Simulation summary

BaPdO3 (C2/m), (100) surface, 9.7 Å film by CHGNet 0.3.0 (machine-learned potential) → specific surface energy 0.33 J/m^2
CdZn₃S₂Se₂ (Cm), (010)-oriented surface, d_slab = 9.9 Å by PET-OMat-S (machine-learned potential) → specific surface energy 0.32 J/m^2
LaTi₂Ir₂ (I4/mmm), neutral V_{Ti} defect, 25-atom cell, μ_i = μ_i(pure element) by HSE (remark: doubtful: it includes the strain energy of another functional's geometry) → energy of formation 3.19 eV
Ag₃NbS₂Se₂ (Cmm2), Sb_{Nb} defect, 1/4 substitution by HSE → calculated largest energy gap near the Fermi level 2.147 eV, calculated gap between the highest occupied and lowest unoccupied levels 2.147 eV